DFT results

* a-SiO2 with an OH site density of 4.1 sites/nm², reaction Ru(tmm)(CO)3 → Ru(tmm)(CO)2* + CO (Ru(tmm)(CO)3 = tricarbonyl(trimethylenemethane)ruthenium) at a full inhibitor layer of 2,2,6,6-tetramethyl-3,5-heptanedione (enol) (bound by Hthd + OH* → C11H19O2* + H2O; 1.4 per nm²), cell footprint 1.45 nm², gas pressure set to 10 Pa: transition-state theory on optB88-vdW//r2SCAN+rVV10 (remark: not checked against measurements; one patch of a glass that a learned potential made; the reference layer relaxed to a lower form; the separated products may be too high; the slab has a lower form; with estimated vibrations) log10 of the desorption rate constant of the gaseous product in s⁻¹ at 250 °C 12.7